Simulation summary

[PBEsol] Ag2Pb (Fm-3m) (remark: without LO-TO splitting): maximum zone-center phonon frequency (no LO-TO splitting) = 125 cm-1